DFT results

With r2SCAN+rVV10, we obtain for rhombohedral C6H14Cl6N2Pt (R-3m, rhombohedral) a volume of 10.9 Å^3/atom.

With r2SCAN, we obtain for tetragonal Au1 Ca2 Mg1 N1 (P4/mmm, tetragonal) a volume of 19.8 Å^3/atom.

Calculations on tetragonal ordered Mg2Ge0.5Si0.5 (P4/mmm, tetragonal) with r2SCAN yield a volume of 21.4 Å^3/atom.

Calculations on cubic Eu3 Ge13 Os4 (Pm-3n, cubic) with r2SCAN yield a volume of 19.0 Å^3/atom.